{"formula": "NiTi2S4", "sg": "C2/m", "xc": "r2SCAN+rVV10", "maximum magnetic moment on an individual atom [μB]": 0.79, "magnetization [T]": 0.02}
{"formula": "CrOF", "sg": "Pmmn", "xc": "r2SCAN+U+rVV10", "maximum magnetic moment on an individual atom [μB]": 2.45, "magnetization [T]": 0.00, "FM stabilisation energy against the most favourable competing order [meV per magnetic atom]": -1}
{"formula": "NpSn2Ge", "sg": "P4/mmm", "xc": "r²SCAN", "maximum magnetic moment on an individual atom [μB]": 3.69, "magnetization [T]": 0.00, "unsigned degree of spin polarisation at E_F [%]": 0.0, "FM stabilisation energy against the most favourable competing order [meV per magnetic atom]": -107.8}
{"formula": "LaPrMg4", "sg": "P4/nmm", "xc": "r²SCAN", "remark": "4f moments left out; the magnetic order is undecided", "maximum magnetic moment on an individual atom [μB]": 0.10, "magnetization [T]": 0.02, "unsigned degree of spin polarisation at E_F [%]": 1, "FM stabilisation energy against the most favourable competing order [meV per magnetic atom]": 4}
{"formula": "OsRhPt7Au", "sg": "Pm", "xc": "r²SCAN", "maximum magnetic moment on an individual atom [μB]": 0.81, "magnetization [T]": 0.23, "unsigned degree of spin polarisation at E_F [%]": 3, "FM stabilisation energy against the most favourable competing order [meV per magnetic atom]": 9}
{"formula": "EuAlGeH", "sg": "P3m1", "xc": "r²SCAN", "remark": "the magnetic order is undecided", "maximum magnetic moment on an individual atom [μB]": 6.66, "magnetization [T]": 1.13, "unsigned degree of spin polarisation at E_F [%]": 11, "FM stabilisation energy against the most favourable competing order [meV per magnetic atom]": 4}
{"formula": "Cs5GdO4", "sg": "Pbca", "xc": "r²SCAN", "remark": "the magnetic order is undecided", "maximum magnetic moment on an individual atom [μB]": 6.81, "magnetization [T]": 0.28}
{"formula": "Sc2Hf4Si3", "sg": "I4/mcm", "xc": "r²SCAN", "maximum magnetic moment on an individual atom [μB]": 0.13, "magnetization [T]": 0.04, "unsigned degree of spin polarisation at E_F [%]": 8, "FM stabilisation energy against the most favourable competing order [meV per magnetic atom]": 3}
{"formula": "MgMnAu5Zn3", "sg": "R3m", "xc": "r²SCAN", "remark": "the magnetic order is undecided", "maximum magnetic moment on an individual atom [μB]": 4.37, "magnetization [T]": 0.00, "unsigned degree of spin polarisation at E_F [%]": 0.0, "FM stabilisation energy against the most favourable competing order [meV per magnetic atom]": -4}
{"formula": "GdMg2", "sg": "P6_3/mmc", "xc": "r²SCAN", "maximum magnetic moment on an individual atom [μB]": 7.78, "magnetization [T]": 1.27, "unsigned degree of spin polarisation at E_F [%]": 33, "FM stabilisation energy against the most favourable competing order [meV per magnetic atom]": 20}
{"formula": "TiAu2", "sg": "I4/mmm", "xc": "GGA-PBE", "maximum magnetic moment on an individual atom [μB]": 0.46, "magnetization [T]": 0.00, "unsigned degree of spin polarisation at E_F [%]": 0.0, "FM stabilisation energy against the most favourable competing order [meV per magnetic atom]": -9}
{"formula": "MnCu3", "sg": "Pm-3m", "xc": "r²SCAN", "maximum magnetic moment on an individual atom [μB]": 3.94, "magnetization [T]": 0.00, "unsigned degree of spin polarisation at E_F [%]": 0.0, "FM stabilisation energy against the most favourable competing order [meV per magnetic atom]": -57.6}
{"formula": "EuMg2N2", "sg": "P-3m1", "xc": "r²SCAN", "remark": "the magnetic order is undecided", "maximum magnetic moment on an individual atom [μB]": 6.70, "magnetization [T]": 1.18, "unsigned degree of spin polarisation at E_F [%]": 100, "FM stabilisation energy against the most favourable competing order [meV per magnetic atom]": 0.0}
{"formula": "modderite (CoAs)", "xc": "r²SCAN", "maximum magnetic moment on an individual atom [μB]": 0.38, "magnetization [T]": 0.15, "unsigned degree of spin polarisation at E_F [%]": 48, "FM stabilisation energy against the most favourable competing order [meV per magnetic atom]": 11}
{"formula": "Gd2CBr", "sg": "R-3m", "xc": "r²SCAN", "maximum magnetic moment on an individual atom [μB]": 7.04, "magnetization [T]": 1.98, "unsigned degree of spin polarisation at E_F [%]": 25, "FM stabilisation energy against the most favourable competing order [meV per magnetic atom]": 5}
{"formula": "AmO", "sg": "P63mc", "xc": "r²SCAN", "maximum magnetic moment on an individual atom [μB]": 5.81, "magnetization [T]": 2.03, "unsigned degree of spin polarisation at E_F [%]": 76, "FM stabilisation energy against the most favourable competing order [meV per magnetic atom]": 38}